First-principles data

Calculations on indium orthophosphate (InPO4) (I-4, No. 82) with DFT-PBEsol (remark: without LO-TO splitting) yield a highest Γ-point phonon frequency of 1012 cm-1. Calculations on FeCo2Ni4 (R3m, No. 160) with DFT-PBEsol (remark: without LO-TO splitting) yield a highest Γ-point phonon frequency of 305 cm-1. Calculations on SrPd2Al (R-3m, No. 166) with PET-OMat-S (machine-learned potential) (remark: without LO-TO splitting) yield a highest Γ-point phonon frequency of 280 cm-1. Calculations on PtNiAl2 (Fm-3m, No. 225) with EAM (force field) (remark: without LO-TO splitting) yield a highest Γ-point phonon frequency of 258 cm-1. Calculations on TaNb4Ge3 (I4/mcm) with PET-OMAD-S (machine-learned potential) (remark: without LO-TO splitting) yield a highest Γ-point phonon frequency of 296 cm-1. Calculations on InNiSb (F-43m) with DFT-PBEsol (remark: without LO-TO splitting) yield a highest Γ-point phonon frequency of 163 cm-1. Calculations on ZrNb2CrC4 (R3m, No. 160) with PET-OMat-S (machine-learned potential) (remark: without LO-TO splitting) yield a highest Γ-point phonon frequency of 636 cm-1. Calculations on Mo2RuNi (I4/mmm, No. 139) with PET-OMat-S (machine-learned potential) (remark: without LO-TO splitting) yield a highest Γ-point phonon frequency of 238 cm-1. Calculations on ScTaCo2Bi2 (Pmn2_1, No. 31) with DFT-PBEsol (remark: without LO-TO splitting) yield a highest Γ-point phonon frequency of 269 cm-1. With DFT-PBEsol, we obtain for Fe4Ge (I4/m, No. 87) (remark: without LO-TO splitting) a highest Γ-point phonon frequency of 312 cm-1. Calculations on Sc5GaN6 (C2/m) with DFT-PBEsol (remark: without LO-TO splitting) yield a highest Γ-point phonon frequency of 643 cm-1. Calculations on ScNi2Ge3 (I4/mmm) with PET-OMat-S (machine-learned potential) (remark: without LO-TO splitting) yield a highest Γ-point phonon frequency of 317 cm-1. Calculations on NiAgCu2 (R-3m) with EAM (force field) (remark: without LO-TO splitting) yield a highest Γ-point phonon frequency of 262 cm-1. Calculations on Sr2PdAl (R3m) with DFT-PBEsol (remark: without LO-TO splitting) yield a highest Γ-point phonon frequency of 279 cm-1. With EAM (force field), we obtain for Co3PdNi2 (P-6m2, No. 187) (remark: without LO-TO splitting) a highest Γ-point phonon frequency of 305 cm-1. Calculations on CaPtZn3 (Cmcm, No. 63) with DFT-PBEsol (remark: without LO-TO splitting) yield a highest Γ-point phonon frequency of 228 cm-1.